Simulation summary

Q: What does PBEsol on r2SCAN+rVV10 geometries give for Gd in place of Hf at the 180° domain wall on (010) in polar orthorhombic (Pca21) Hf0.5Zr0.5O2 (with the tetragonal pattern reversed and the polar layers in register, which is locally Pbca, cations ordered in planes that alternate along c, charge -1, defect at (0, 0, 0) of the non-polar parent's cell, one defect per 53 Å² of wall) (remark: not checked against measurements; uncorrected for its images' field, which can attract the wall)?
A: The trapping energy of the defect at the domain wall, positive if attractive is 0.048 eV and the magnitude of the defect energy difference between the two domains is 0.000 eV.

Q: What does PBE0-D3(BJ)//ωB97X-D3(BJ) give for the reactant complex of the gas-phase oxidative addition Co(CO)3 + H2O → CoH(OH)(CO)3 (doublet) (remark: not checked against measurements)?
A: The ΔH_298 with respect to the isolated reactants is -27.4 kJ mol⁻¹.

Task: estimate the DFT-r2SCAN result for an H atom (neighbours Ga at 2.09 Å (which has 3 O); nearest O at 2.67 and 2.75 Å; H at 0.774 Å) at an O vacancy holding two H (charge +1; as H2; the missing O was bonded to 2 In and 1 Ga; nearest metals In at 2.1 Å, Ga at 2.3 Å, In at 3.0 Å, Ga at 3.7 Å and Ga at 3.8 Å) in am-InGaZnO4 (remark: not checked against measurements; a learned potential made the glass; it may ionize in a larger cell; this form is never the stable one in HSE06).
Answer: Fermi contact term of the ¹H hyperfine interaction -9.2 MHz, ¹H A-tensor principal value (smallest by absolute value) 9.4 MHz, ¹H A-tensor principal value (middle by absolute value) -18.5 MHz and largest-magnitude principal value of the ¹H hyperfine tensor -18.6 MHz

Task: estimate the a mean-field microkinetic model on optB88-vdW//rev-vdW-DF2 (worse than guessing on published processes) result for thermal ALD of Ru on Ru(0001) from Ru(cymene)(chd), then NH3, then H2 (doses: 10 Pa for 2 s then 100 Pa for 10 s then 100 Pa for 10 s, with 5 s purges, chd: 1,3-cyclohexadiene, cymene: p-cymene) (remark: this model missed its lab check; the model has no sink for the precursor's carbon, so any that stays limits growth; no growth of Ru, with solid C favoured; that may be false, as this functional puts deposition too far uphill; not yet steady).
Answer: net growth per cycle of ruthenium at a deposition temperature of 100 °C 0.064 atoms/nm²

Q: What does PBEsol + Landauer transport give for Cl solute at the bcc Mo Σ7 (321)[-111] STGB (interstitial segregant, 5.38 atoms/nm² of boundary) (remark: the same calculation in r2SCAN missed its lab check on pure metals' clean boundaries; the solute changed the boundary's structure; may not be converged)?
A: The RA_doped − RA_clean is 0.296 fΩ m², the RA product is 1.03 fΩ m², the mean electron reflectivity is 56.0 % and the area-normalized Landauer conductance is 0.5417 ×10¹⁵ S/m².

Q: What does rev-vdW-DF2 give for the reaction Co(tmeda)Cl2* + Si* → Co(tmeda)Cl* + SiCl* on Co/Si-terminated CoSi(100) (tmeda: tetramethylethylenediamine) (remark: this method missed its lab check)?
A: The activation energy relative to the separately adsorbed reactants is 0.37 eV.

Task: estimate the PBEsol + Landauer transport result for the Σ3 (552)/(112)[1-10] asymmetric tilt grain boundary in CsCl-type RhAl (remark: the same calculation in r2SCAN missed its lab check on pure metals' clean boundaries).
Answer: RA product 2.58 fΩ m², ⟨R⟩ for electrons impinging from the (552) grain 52.1 %, ⟨R⟩ for electrons impinging from the (112) grain 53.3 % and area-normalized Landauer conductance 0.2044 ×10¹⁵ S/m²

Q: What does ωB97M-V//ωB97X-D3(BJ) give for electron-impact cracking of AlH3(AsH3) gas to AlH2(AsH3)⁺ + H + 2e⁻ (remark: not checked against measurements)?
A: The thermodynamic threshold (T = 0 K) is 9.50 eV.

Task: estimate the HSE06 on r2SCAN+rVV10 geometries result for polar orthorhombic (Pca21) ZrO2 with Gd on 6.25% of the cation sites, Ge on 3.12% of the cation sites and compensating vacancies on 1.56% of the O sites (stress-free, one quasi-random Zr29Gd2GeO63 cell, lowest unconstrained path found for polarization reversal in 32 formula units) (remark: not checked against measurements; its saddle is one of uniform reversal).
Answer: barrier height for polarization switching 25.2 meV per formula unit

Q: What does transition-state theory on r2SCAN+rVV10 give for the reaction Hacac → acac* + H* (by O-H scission; Hacac = acetylacetone (enol)) on clean Pt(111) (1.07 nm² supercell, gas pressure 10 Pa) (remark: this method missed its lab check on sticking probabilities; its electronic state is in doubt)?
A: The activation energy for reaction out of the adsorbed state from the Arrhenius equation at 250 °C is 0.64 eV, the log10 of the attempt frequency for reaction from the adsorbed state in s⁻¹ at 250 °C is 14.8, the log10 of the first-order rate constant for reaction of the adsorbed species, in s⁻¹, at 250 °C is 8.6, the log10(k_−1/s⁻¹) for the reverse step at 250 °C is 10.9 and the log10 of the probability of reaction per gas-surface collision at 250 °C is 0.0.

Q: What does rev-vdW-DF2//r2SCAN+rVV10 give for SiH4 adsorbed on H-terminated Si(100)-(2×1), one H per surface dimer atom (slab cell with a surface area of 1.18 nm²) (remark: not checked against measurements)?
A: The molecular ΔE_ads (negative for binding) is -0.20 eV.

Q: What does PBEsol on r2SCAN geometries give for the model's only Pt atom bonded to eight Pt and one O in the electrode in a stack of pair of Pt(111) electrodes separated by amorphous HfO2 (remark: atoms' shifts narrowly missed their lab check; one small model of the interface; the stack has a lower, rebuilt form)?
A: The Pt 4f XPS chemical shift in the initial-state picture, measured from the mean line position inside the electrode is 0.00 eV.

Task: estimate the DFT-r2SCAN result for the Σ67 STGB in fcc Rh (GB plane (337), rotation axis [1-10]) (remark: a lower structure may exist).
Answer: radius of the largest interstitial hole, to the nearest nucleus 2.08 Å

Task: estimate the DFT-r2SCAN result for titanium solute at the Σ11[1-10](113) symmetrical tilt grain boundary in face-centered cubic copper (areal solute density 1/0.85 nm⁻²) (remark: not checked against measurements).
Answer: FS segregation energy with the solute in its most stable site on either fracture surface, substitutional site in bulk Cu as zero (negative = bound) -0.21 eV

Task: estimate the scalar-relativistic LDA result for an isolated neutral Co–Sb atom pair (lowest-energy state found, zero impact parameter, as a function of c.m. collision energy) (remark: not checked against measurements).
Answer: minimum interatomic separation R_min in a collision at 1000 eV 0.617 Å and minimum interatomic separation R_min in a collision at 3000 eV 0.4452 Å

Task: estimate the a mean-field microkinetic model on RPBE//rev-vdW-DF2 (worse than guessing on published processes) result for thermal ALD of RhSi on Si-terminated MnP-type RhSi(011) (axes b < a < c) from Rh(C2H4)2Cp, then SiHCl3, then H2 (doses: 10 Pa for 2 s then 100 Pa for 10 s then 100 Pa for 10 s, with 5 s purges) (remark: this model missed its lab check; the model has no sink for the precursor's carbon, so any that stays limits growth; some by-products' volatility is assumed; no growth of RhSi; that may be false, as this functional puts deposition too far uphill).
Answer: net growth per cycle of rhodium at a deposition temperature of 100 °C 0.00 atoms/nm², net growth per cycle of silicon at a deposition temperature of 100 °C 0.00 atoms/nm², net growth per cycle of rhodium at a deposition temperature of 200 °C 0.00 atoms/nm², net growth per cycle of silicon at a deposition temperature of 200 °C 0.00 atoms/nm², net growth per cycle of rhodium at a deposition temperature of 300 °C 0.00 atoms/nm² and net growth per cycle of silicon at a deposition temperature of 300 °C 0.00 atoms/nm²

Q: What does r2SCAN ΔSCF on r2SCAN+rVV10 geometries give for a surface Ru atom (bonded to 6 Al and 4 Ru, and to N of the adsorbate; level with the adsorbate-free surface's top heavy atom; one of 2 alike) beside reacted NF3 (split into N (on Al and Ru) and 3 × F (on Al and Ru)) on pristine RuAl(110) (coverage = 1.00/nm2) (remark: its lab check passed, but had no case like this; its calibration, in a metal, may not carry over; other products may be lower)?
A: The Ru 3d5/2 binding energy (referenced to the Fermi level, calibrated to one measured line) is 279.33 eV.

Task: estimate the DD-PBE0 on HSE06 geometries result for P on N's site in wurtzite GaN in P63mc (charge +1, spin 1/2, about C1 symmetry, nucleus: Ga with 3 N at 1.92 to 1.93 Å and 1 P at 2.23 Å, 2.23 Å from the atom with the most spin).
Answer: nuclear quadrupole coupling constant (NQCC) of gallium-69 10.7 MHz and spin-up minus spin-down electron count in the atom's Voronoi cell 0.002 electrons

Q: What does HSE06 on r2SCAN geometries give for an O atom (bonded to 2 In and 2 Zn; 2.51 Å from the defect) at interstitial H (charge +1; as a hydroxyl; nearest metals Ga at 2.4 Å, Zn at 2.5 Å, Zn at 2.6 Å, Zn at 3.1 Å and Ga at 3.2 Å) in a-InGaZnO (In:Ga:Zn = 5:1:3) (remark: such values missed their lab check; a learned potential made the glass; includes a lasting rearrangement of the glass; the sign means little, as η is near 1)?
A: The C_Q(¹⁷O) is 1.29 MHz.

Q: What does r2SCAN+rVV10 give for the reaction O-H* + O-ZnEt* → (O)2Zn* + C2H6 (later ligand exchange; following O-H* + ZnEt2 → O-ZnEt* + C2H6; the grafted Zn is bonded to one O and one OH of the surface) on hydroxylated bixbyite In2O3(111) surface with a bridging OH density of 3.4 nm⁻² (lateral cell area of 1.78 nm²) (remark: may be largely strain)?
A: The zero-point correction to ΔE_rxn, to the separated products is -0.01 eV.

Task: estimate the RPBE on rescaled r2SCAN geometries result for an extra H atom in amorphous WSi2 (in one cell, at the most stable site, with nearby atoms W 1.84, W 1.92, Si 2.27 Å away, without zero-point energy) (remark: not checked against measurements; a cell of the glass isn't fully settled; a learned potential made the glass).
Answer: solution energy per atom at the most stable site relative to H2 gas 0.22 eV

Task: estimate the DD-PBE0 on r2SCAN geometries result for a single Cu impurity atom in glassy SiOₓ with x = 1.5 (charge q = +1, average of all cells) (remark: not checked against measurements; the glass is a bond-switching model).
Answer: activation barrier for moving 10 Å from the ground-state site 0.60 eV

Q: What does DFT-r2SCAN give for Hf on In's site with added H near the interface of amorphous HfO2 on amorphous In2O3 (3.0 Å into the amorphous In2O3 from interface 1) (remark: one site in one model; not checked against measurements)?
A: The E_bind of H (isolated-atom reference, positive = stable against loss of the atom), same charge +2 with and without the atom is 5.03 eV, the energy gain on capture of a free H atom (positive if bound), Fermi level at the centre of the a-In2O3 gap is 4.24 eV and the energy gain on capture of a free H atom (positive if bound), Fermi level at the a-In2O3 conduction band minimum is 3.68 eV.

Task: estimate the LAK result for Ba5Sn3 in I4/mcm (crystal structure from r2SCAN) (remark: its Fermi surface is small, so slight doping could change this greatly).
Answer: Sharvin conductance per unit area through the (001) plane 0.0198 ×10¹⁵ S/m², Sharvin conductance per unit area through the (100) plane 0.0468 ×10¹⁵ S/m², Sharvin conductance per unit area through the (110) plane 0.0480 ×10¹⁵ S/m², Sharvin conductance per unit area through the (101) plane 0.0437 ×10¹⁵ S/m² and Sharvin conductance per unit area through the (111) plane 0.0461 ×10¹⁵ S/m²